{"formula": "TaRu3", "sg": "Pm-3m, cubic", "xc": "r²SCAN", "electron-phonon coupling parameter": 0.760, "electronic MFP λe (T = 300 K) [nm]": 5.013}